Computed values

## ZrC (No. 225), B bound to the Zr vacancy, B next to 4 C, host C displaced off the lattice sites
RPBE on rescaled r2SCAN geometries results
remark: not checked against measurements; the lone vacancy reconstructs, with host C displaced off the lattice sites
vacancy trapping energy of interstitial boron neglecting zero-point energy (positive when trapping is favorable): 3.54 eV
energy released when the vacancy captures an interstitial B atom (positive if exothermic, with r²SCAN zero-point correction): 3.58 eV